Calculated properties

Q: What does DFT-r2SCAN give for a (101)-oriented surface of Ga₂₄SnSi₅O₄₈ (P2/m)?
A: The ionization energy is 8.14 eV.